Simulation summary

According to r2SCAN+U, Tl4FeF6 (space group P4/mnc) has a magnetization M of 0.0 μ_B/atom. According to r2SCAN, Ca3Pd9B2As (space group P-3m1) has an absorption cross section per unit volume of a small sphere in water from 400 to 700 nm of 23 μm²/μm³ and an absorption cross section per unit volume of a small sphere in water from 700 to 1350 nm of 6.4 μm²/μm³. At the r2SCAN level, Sr4Pd4Sn3 (space group C2/c) shows a Sr 4d contribution to N(EF) in states per eV per Sr atom of 0.32, a Pd 4d contribution to N(EF) in states per eV per Pd atom of 0.22, a Sn 5s contribution to N(EF) in states per eV per Sn atom of 0.028 and a Sn 5p contribution to N(EF) in states per eV per Sn atom of 0.64. According to r2SCAN, Ag8SnSe6 (space group Pmn21) has a ΔE(VB1–VB2) of 0.03 eV. According to r2SCAN, Co5CuAl6 (space group Cmmm) has a distance between the nearest cobalt and aluminum atoms of 2.44 Å and a distance between the nearest copper and aluminum atoms of 2.51 Å. At the r2SCAN level, YbYAl6(BO3)8 (space group R32) shows a Bader partial charge averaged over Yb sites of 2.25 e, a Bader partial charge averaged over Y sites of 2.32 e, a Bader partial charge averaged over Al sites of 2.61 e, a Bader partial charge averaged over B sites of 2.43 e and a Bader partial charge averaged over O sites of -1.65 e. According to r2SCAN, Mg3Cu4Ga2 (space group C2/m) has a spectral width of the indefinite-permittivity range of 0.00 eV and an avg. Im ε_inter for λ from 800 to 2500 nm of 44. According to r2SCAN+rVV10, GaSBr7 (space group Pc) has an EFG Vzz (Ga) of -1.62 ×10²¹ V/m², an EFG asymmetry parameter η at the Ga site of 0.36, a Ga quadrupolar coupling constant CQ (absolute value) of 6.70 MHz, a highest NQR transition frequency for Ga of 3.42 MHz, an EFG Vzz (S) of -13.6 ×10²¹ V/m² and an EFG asymmetry parameter η at the S site of 0.23.